DFT results

formula, space group, system, functional, remark, in-plane normal stress σ_[001] at σ_max (+ for tension) [GPa], in-plane normal stress component orthogonal to [001] at the stress maximum (positive if tensile) [GPa], minimum Pt–Al distance at maximum stress among atoms that are neighbors in the unstrained crystal [Å], maximum Pt–Al bond length at peak stress (bonds as defined in the unstrained crystal) [Å], minimum Al–Al distance at maximum stress among atoms that are neighbors in the unstrained crystal [Å], largest separation of initially neighboring aluminum atoms at the highest stress reached [Å]
PtAl2, Fm-3m, "fluorite-type structure, in uniaxial strain normal to (110), lateral lattice held", r²SCAN, past the first instability in r2SCAN, 10.3, 9.94, 2.58, 2.95, 2.86, 3.32